Simulation summary

alpha-quartz SiO2, pair made of a C-on-Si substitution and interstitial H, defect charge -1, C1 point symmetry by HSE06 at r2SCAN's lattice -> carbon–hydrogen bond distance in the defect center 1.091 angstrom
clean Ru(0001), C atom (bonded to H, 2 C and Co; one of 5 alike) of intact adsorbed CoCp(CO)2, surface concentration Γ = 0.99 nm⁻² by r2SCAN+rVV10 (remark: at best metastable, as a reacted form is lower) -> carbon–hydrogen bond length 1.08 angstrom, lower end of the C–C bond-length range 1.42 angstrom, length of the longest carbon–carbon bond 1.43 angstrom, carbon–cobalt bond length 2.07 angstrom, height relative to the topmost heavy atom of the surface before adsorption 3.6 angstrom
Mo(110) with one threefold-site O atom per two top-layer Mo atoms (2×1 periodicity), C atom (bonded to H and 2 C, and to 2 Mo of the surface) of intact adsorbed MgCp2, surface concentration Γ = 0.89 nm⁻² by r2SCAN+rVV10 (remark: partly dissociated, with a bond stretched by over 18%) -> carbon–hydrogen bond length 1.10 angstrom, d_C-C 1.46 angstrom, minimum adsorbate–substrate bond length d(C–Mo) 2.40 angstrom, maximum bond length r_max(C–Mo_surf) 2.53 angstrom, height relative to the topmost heavy atom of the surface before adsorption 1.1 angstrom